{"formula": "Ag(C₄H₄N₂)(NO₂)", "sg": "No. 15", "xc": "r2SCAN+rVV10", "highest phonon frequency [cm-1]": 3195, "mean phonon frequency [cm-1]": 935, "Debye temperature of the mean phonon frequency [K]": 1794, "widest phonon gap [cm-1]": 1549, "zero point energy [meV/atom]": 174.0, "isochoric specific heat at 298 K [J/(g K)]": 0.688}
{"formula": "CZnZr₃", "sg": "No. 63", "xc": "r2SCAN", "superconducting gap [meV]": 0.13, "London penetration depth [nm]": 76, "coherence length [nm]": 350, "Sommerfeld coefficient with phonon enhancement [mJ/(K² mol of formula units)]": 11, "states of both spins at Fermi level [per eV per atom]": 0.63, "plasma energy [eV]": 3.1}
{"formula": "AuNa₂O₂Rb", "sg": "No. 58", "xc": "r2SCAN", "mean phonon frequency (Rb) [cm-1]": 81, "mean phonon frequency (Na) [cm-1]": 197, "mean phonon frequency (Au) [cm-1]": 94, "mean phonon frequency (O) [cm-1]": 351}
{"formula": "GePtZr", "sg": "No. 216", "xc": "r2SCAN", "strongest Raman line [cm-1]": 211, "strongest Raman line percent of area": 96, "strongest Raman line efficiency [×10⁻⁹ per cm per sr]": 6000, "total Raman efficiency [×10⁻⁹ per cm per sr]": 6300, "mean electronic permittivity": 15.84}